DFT results

- MgAuGa (space group P6̄2m, #189), ε_biax = +2% in the (112̄0) plane, all other strains zero: r²SCAN (remark: doubtful) strain energy 8.140 meV atom⁻¹
- L12 FeNi3 (space group Pm-3m), +2% biaxial strain in the (001) plane: CHGNet 0.3.0 (machine-learned potential) strain energy 2.239 meV atom⁻¹, mean in-plane stress σ∥ (positive = tensile) 1.573 GPa
- NaLiTaNbO₆ (space group R3, #146), +3% biaxial strain parallel to (112̄0): GGA-PBE strain energy 10.68 meV atom⁻¹, mean in-plane stress σ∥ (positive = tensile) 4.719 GPa
- HfTiMo2C4 (space group C2/m), -1% uniaxial strain along [010]: PET-MAD-S 1.6 (machine-learned potential) strain energy 1.249 meV atom⁻¹, tension-positive uniaxial stress -3.622 GPa
- TaIrS4 (space group Pmn21), +1.6% biaxial strain in the (001) plane, other dimensions held: PET-MAD-S 1.6+D3(BJ) (machine-learned potential) strain energy 6.561 meV atom⁻¹, mean in-plane stress σ∥ (positive = tensile) 3.311 GPa
- GaAlP2 (space group P3m1), +2% uniaxial strain along [1-100], other dimensions held: GGA-PBEsol strain energy 3.890 meV atom⁻¹, tension-positive uniaxial stress 3.017 GPa
- InGa₂N₃ (space group P3m1, #156), -1% biaxial strain parallel to (0001): GGA-PBEsol strain energy 3.103 meV atom⁻¹, mean in-plane stress σ∥ (positive = tensile) -3.467 GPa
- AlIn₃NSb₃ (space group R3m, #160), +2.4% biaxial strain parallel to (0001): GGA-PBEsol strain energy 8.969 meV atom⁻¹, mean in-plane stress σ∥ (positive = tensile) 2.107 GPa
- TaW3GeSi7 (space group Cm), +1.5% uniaxial strain along [010]: GGA-PBE strain energy 2.470 meV atom⁻¹, tension-positive uniaxial stress 3.787 GPa
- FePt₂Ni₄ (space group R3̄m, #166), -0.8% biaxial strain parallel to (0001): EAM (force field) strain energy 1.712 meV atom⁻¹, mean in-plane stress σ∥ (positive = tensile) -2.852 GPa
- Nb₂AsP (space group Imm2, #44), ε_[001] = +1%, uniaxial: SevenNet-0 (machine-learned potential) strain energy 0.635 meV atom⁻¹, tension-positive uniaxial stress 1.175 GPa
- Hf₂Sn₂S₇Se (space group Cm, #8), +2% biaxial strain parallel to (001): GGA-PBEsol strain energy 5.068 meV atom⁻¹, mean in-plane stress σ∥ (positive = tensile) 1.774 GPa
- Pb₂BiTaO₆ (space group R3̄, #148), +2% uniaxial deformation along [112̄0], cell otherwise fixed: GGA-PBE strain energy 2.721 meV atom⁻¹, tension-positive uniaxial stress 3.115 GPa
- baddeleyite-type TaNO, ε_[001] = -1.2%, uniaxial: r²SCAN strain energy 2.199 meV atom⁻¹, tension-positive uniaxial stress -5.157 GPa
- InGaP₂ (space group Pmn2₁, #31), -1.5% biaxial strain parallel to (001): GFN1-xTB (tight binding) strain energy 3.385 meV atom⁻¹, mean in-plane stress σ∥ (positive = tensile) -1.531 GPa
- In₂PAs (space group I4̄2d, #122), +1.5% uniaxial deformation along [001], cell otherwise fixed: DFT-LDA strain energy 1.611 meV atom⁻¹, tension-positive uniaxial stress 1.312 GPa
- Ba₂TiSnO₆ (space group Pmm2, #25), +2% biaxial strain parallel to (001): rigid-ion Morse (force field) (remark: doubtful) strain energy 8.260 meV atom⁻¹, mean in-plane stress σ∥ (positive = tensile) 4.752 GPa
- paraelectric LiTaO₃, ε_[11̄00] = -1.5%, uniaxial: SevenNet-l3i5 (machine-learned potential) strain energy 1.685 meV atom⁻¹, tension-positive uniaxial stress -3.271 GPa
- BaSrZr2O6 (space group Amm2), +3% biaxial strain in the (100) plane, other dimensions held: MACE-MPA-0 (machine-learned potential) strain energy 25.22 meV atom⁻¹, mean in-plane stress σ∥ (positive = tensile) 7.807 GPa
- LaZn₂ (space group P6/mmm, #191), shear strain of +1.5% between the [11̄00] and [0001] directions: PET-OMat-S (machine-learned potential) strain energy 0.180 meV atom⁻¹, shearing stress 0.172 GPa
- HfCl4 (space group P2/c), -1% uniaxial strain along [100]: PET-MAD-S 1.6+D3(BJ) (machine-learned potential) strain energy 0.156 meV atom⁻¹, tension-positive uniaxial stress -0.202 GPa
- antiperovskite Ca₃PbO, ε_[110] = -1%, uniaxial: r2SCAN+rVV10 strain energy 0.802 meV atom⁻¹, tension-positive uniaxial stress -1.239 GPa
- MgZnSi₂N₄ (space group Pc, #7), shear strain of +3.6% between the [010] and [001] directions: PW91 (remark: doubtful: it includes the strain energy of another functional's geometry) strain energy 4.818 meV atom⁻¹
- CuIn₂Al₃O₈ (space group Cm, #8), -0.8% biaxial strain parallel to (001): MACE-MPA-0 (machine-learned potential) strain energy 1.033 meV atom⁻¹, mean in-plane stress σ∥ (positive = tensile) -1.821 GPa
- cubic BaTiO₃, shear strain of +5.4% between the [001] and [110] directions: WC strain energy 14.62 meV atom⁻¹, shearing stress 6.875 GPa
- CdZnTe₂ (space group R3m, #160), shear strain of +2.4% between the [11̄00] and [0001] directions: GGA-PBE strain energy 0.845 meV atom⁻¹, shearing stress 0.342 GPa
- GeSnS₃Se (space group P3m1, #156), ε_biax = -4.5% in the (0001) plane, all other strains zero: r2SCAN+D3(BJ) strain energy 55.53 meV atom⁻¹, mean in-plane stress σ∥ (positive = tensile) -9.760 GPa
- Ga₃AlAs₄ (space group Pmm2, #25), ε_[100] = +2%, uniaxial: GGA-PBEsol strain energy 2.954 meV atom⁻¹, tension-positive uniaxial stress 2.116 GPa
- Mg₂GeO₂S₂ (space group Cm, #8), +1.2% biaxial strain parallel to (001): MACE-MPA-0 (machine-learned potential) strain energy 1.669 meV atom⁻¹, mean in-plane stress σ∥ (positive = tensile) 1.389 GPa
- Ga₃AlP₃As (space group Cm, #8), +3% uniaxial deformation along [010], cell otherwise fixed: GFN1-xTB (tight binding) strain energy 7.241 meV atom⁻¹, tension-positive uniaxial stress 3.339 GPa
- MnCo₄Ni₃ (space group P4̄m2, #115), +0.8% biaxial strain parallel to (100): MEAM (force field) strain energy 1.044 meV atom⁻¹, mean in-plane stress σ∥ (positive = tensile) 1.849 GPa
- Fe5Co4Ni (space group Cmmm), +2.4% biaxial strain in the (001) plane, other dimensions held: PET-OMat-S (machine-learned potential) strain energy 14.21 meV atom⁻¹, mean in-plane stress σ∥ (positive = tensile) 7.913 GPa